Q: What does r2SCAN+rVV10 give for the 119Sn Mössbauer spectrum of InSnF3 (space group Cmc21)?
A: The tin isomer shift referenced to SnO2 or CaSnO3 is 3.58 mm/s, the tin quadrupole splitting Δ is 1.62 mm/s, the Vzz at the Sn nucleus is -18.7 ×10²¹ V/m² and the EFG asymmetry parameter η at the Sn site is 0.53.

Q: What does r2SCAN+U give for tetragonal ZnFeSnO4 (space group P4122, no. 91)?
A: The zinc 3d occupation number per atom is 9.9, the VBM-referenced center of mass of the occupied Zn 3d partial DOS is -5.65 eV, the iron 3d occupation number per atom is 6.2, the VBM-referenced center of mass of the occupied Fe 3d partial DOS is -3.53 eV, the tin 5s occupation number per atom is 0.6 and the VBM-referenced center of mass of the occupied Sn 5s partial DOS is -7.97 eV.

Q: What does r2SCAN meta-GGA give for tetragonal Ce3Ni2B2N3 (space group I4/mmm, no. 139)?
A: The magnitude of e²qQ/h at the B site is 1.19 MHz and the maximum boron nuclear quadrupole resonance (NQR) frequency is 0.596 MHz.

Task: estimate the r2SCAN+rVV10 result for monoclinic RbAlP2Se7 (space group C2, no. 5).
Answer: Vzz at the Rb nucleus 3.53 ×10²¹ V/m², EFG asymmetry parameter η at the Rb site 0.61, magnitude of e²qQ/h at the Rb site 11.4 MHz, maximum rubidium nuclear quadrupole resonance (NQR) frequency 6.04 MHz, Vzz at the Al nucleus -0.65 ×10²¹ V/m² and EFG asymmetry parameter η at the Al site 0.38

Task: estimate the HSE06 hybrid DFT result for monoclinic Li3Cd2RuO6 (space group C2/m, no. 12).
Answer: calculated minimum vertical gap between the valence and conduction bands 2.58 eV

Task: estimate the r2SCAN+U result for tetragonal MnF4 (manganese(IV) fluoride) (space group I41/a, no. 88).
Answer: B0 28 GPa

Task: estimate the r2SCAN meta-GGA result for RhPd3Sb2 (space group C2/m).
Answer: Vzz at the Rh nucleus -5.76 ×10²¹ V/m², EFG asymmetry parameter η at the Rh site 0.31, Vzz at the Sb nucleus -10.7 ×10²¹ V/m², EFG asymmetry parameter η at the Sb site 0.96, magnitude of e²qQ/h at the Sb site 141 MHz and maximum antimony nuclear quadrupole resonance (NQR) frequency 37.6 MHz

Task: estimate the r2SCAN meta-GGA result for monoclinic NaGa(SO4)2 (space group C2/m, no. 12).
Answer: energy separation between the two highest valence bands 0.26 eV

Q: What does r2SCAN meta-GGA give for MgNi2RhN (space group P4/mmm)?
A: The G-modulus is 65.1 GPa, the Young modulus is 176 GPa, the Poisson's ratio is 0.35, the mass per unit volume is 7.41 g/cc, the incompressibility K is 196 GPa and the universal anisotropy index A^U is 0.34.

Task: estimate the r2SCAN+U result for A-site-ordered perovskite SrCu3Fe4O12.
Answer: average QTAIM atomic volume of Sr 13.9 Å³, average QTAIM atomic volume of Cu 8.8 Å³, average QTAIM atomic volume of Fe 7.3 Å³ and average QTAIM atomic volume of O 11.0 Å³

Task: estimate the r2SCAN+U result for cubic K2ZnNiF6 (space group Fm-3m, no. 225).
Answer: potassium 3p occupation number per atom 6.0, VBM-referenced center of mass of the occupied K 3p partial DOS -10.98 eV, zinc 3d occupation number per atom 10, VBM-referenced center of mass of the occupied Zn 3d partial DOS -3.59 eV, nickel 3d occupation number per atom 8.1 and VBM-referenced center of mass of the occupied Ni 3d partial DOS -1.96 eV

Q: What does r2SCAN meta-GGA give for Ti4VN4 (space group I4/m)?
A: The heat of formation is -1.72 eV atom⁻¹.

Task: estimate the r2SCAN meta-GGA result for orthorhombic Y2PdSn4 (space group Amm2, no. 38).
Answer: G-modulus 31.8 GPa, Young modulus 83.0 GPa, Poisson's ratio 0.31, mass per unit volume 7.20 g/cc, incompressibility K 71.5 GPa and universal anisotropy index A^U 0.49

Task: estimate the r2SCAN meta-GGA result for cubic Pd3Bi2S2 (space group I213, no. 199).
Answer: 400–700 nm absorption cross section per volume of a sphere in water in the small-particle limit 16 μm²/μm³ and 700–1350 nm absorption cross section per volume of a sphere in water in the small-particle limit 5.7 μm²/μm³

Q: What does r2SCAN+rVV10 give for rhombohedral K3CeDy3S8 (space group R-3m, no. 166)?
A: The DOS effective mass md* of the conduction band is 32 m0, the effective density of states for electrons at T = 300 K is 4.5e+21 cm⁻³, the CB1–CB2 separation is 0.17 eV, the hole mass is 1.4 m0, the hole density-of-states effective mass is 2.8 m0 and the effective density of states in the valence band at 300 K is 1.2e+20 cm⁻³.

Task: estimate the r2SCAN shifted to the HSE06 gap result for triclinic EuHP4O12 (space group P-1, no. 2).
Answer: E_onset (direct absorption, α = 1/μm) 3.85 eV, calculated offset of the absorption onset above the band gap 0.02 eV, E_onset (direct absorption, α = 10/μm) 4.72 eV, coefficient of direct absorption for 589 nm light 0.00 per μm and photovoltaic efficiency limit of a 0.5 μm film from direct optical transitions 0.1 %